Computed values

compound; case; theory; remark; segregation energy from a substitutional site in bulk W (negative if bound) (most stable site) [eV]
W(Sn) Σ3 (112)/[1-10] symmetric tilt grain boundary, bcc W host with Sn at the boundary; Γ = 1/0.74 atoms/nm²; DFT (PBEsol); the same calculation in r2SCAN missed its lab check; -0.41